Computed values

At the DFT (r2SCAN) level, tetragonal TaAl₃ (No. 139) (D0_22, constant P = 8 GPa, tension ∥ [100], other stress components relaxed, stress and strain relative to the hydrostatically compressed cell) (remark: not checked against measurements; in r2SCAN an instability sets in before the peak) shows an ideal tensile strength σ_ideal at the first Cauchy stress maximum of 27.0 GPa and an engineering strain at the peak of the tensile stress–strain curve of 14.5 %.

At the ωB97X-D3(BJ) level, the reactant adduct in the vapor-phase protolysis step Mo(NH₂)Cl₃ + NH₃ → Mo(NH₂)₂Cl₂ + HCl (S = 1) shows a Mo-Cl internuclear distance for the bond broken in going from reactants to products of 2.29 Å, a Mayer bond order of the Mo–Cl bond broken in the reaction of 0.97, a H-N internuclear distance for the bond broken in going from reactants to products of 1.02 Å, a Mayer bond order of the H–N bond broken in the reaction of 0.96, a molybdenum–nitrogen distance for the bond that the reaction forms of 2.27 Å and a Mayer bond order of the Mo–N bond formed in the reaction of 0.41.

At the PBEsol ΔSCF on r2SCAN+rVV10 geometries level, a surface Mo atom (bonded to 10 Mo, and to C of the adsorbate; level with the adsorbate-free surface's top heavy atom) beside intact adsorbed Pt(MeCp)Me3 on Mo(110) (clean surface) (coverage = 0.89/nm2) (remark: its lab check passed, but had no case like this; partly dissociated, with a bond stretched by over 18%) shows a BE(Mo 3d5/2) relative to the Fermi edge with single-line experimental calibration of 227.72 eV and a ΔE_B(Mo 3d5/2) relative to the substrate line of -0.17 eV.

At the LAK on r2SCAN geometries level, an O atom (of a hydroxyl; neighbours Zn at 1.98 Å (which has 4 O), In at 2.09 Å (5 O), In at 2.52 Å (6 O); H at 0.977 Å; 0.98 Å from the defect) at interstitial H (charge -1; as a hydroxyl; nearest metals In at 2.4 Å, In at 2.5 Å, In at 2.6 Å, Zn at 2.6 Å and In at 2.9 Å) in amorphous indium zinc oxide with an atomic In:Zn ratio of 2:1 (remark: such values missed their lab check; a learned potential made the glass; the structure isn't a minimum in HSE06; it may ionize in a larger cell; metals trap two of the electrons, and in HSE06 such forms are almost never as stable as charge +1; includes a lasting rearrangement of the glass) shows a ¹⁷O quadrupole coupling C_Q (eQV_zz/h) of -5.09 MHz and a quadrupolar asymmetry of 0.59.

According to r2SCAN+rVV10, one H2 molecule in amorphous As₂Se₃ network (bottleneck of one cell, d(center–nearest atom) = 2.31 Å in the unperturbed host, guest–host d_min = 2.45 Å for H···Se) (remark: a learned potential made the glass; a lower path may be missing) has a hop length of 1.8 Å, a max net atomic shift over the hop (glass atoms only) of 0.5 Å, a barrier height of that single hop above the higher of its two minima, at coarser numerical settings of 0.04 eV and a barrier height of that single hop above the lower of its two minima, at coarser numerical settings of 0.05 eV.

At the HSE06 on r2SCAN+rVV10 geometries level, monoclinic (P21/c) HfO2 with Nd on 6.25% of the cation sites and compensating vacancies on 1.56% of the O sites (clamped to the polar phase's (001) plane at 0% biaxial strain, in its own lowest orientation, one quasi-random Hf30Nd2O63 cell) (remark: not checked against measurements; 4f levels left out) shows a highest occupied electronic level measured from that of the polar Pca2_1 film, with energies lined up at the anions of -0.06 eV and a conduction band minimum relative to that of the polar Pca21 film (aligned at the anions) of 0.11 eV.

At the TASK level, an O vacancy with added H near the interface of amorphous HfO2 on amorphous SiO2 (2.7 Å into the amorphous HfO2 from interface 1) (remark: one site in one model; the glass itself may hold the carrier; includes a wider rearrangement of the stack; the same calculation in HSE06 missed its lab check) shows a (+1/-1) charge transition level above the VBM of amorphous HfO₂ of 4.37 eV.

At the HSE06 ΔSCF level, an O atom (bonded to 2 Ge at 1.74 to 1.76 Å with an angle of 128°; 4.2 Å from the defect's centre; at the interface) at a Ge dangling bond (backed by three Ge) (charge 0; spin moment 1 μB; 1.4 Å into the Ge from the interface) in a stack of GeO₂/Ge(001) interface (remark: atoms' shifts narrowly missed their lab check; one small model of the interface; the mean of any spin-split line) shows a change in the same atom's O 1s binding energy on introducing the defect of 0.00 eV.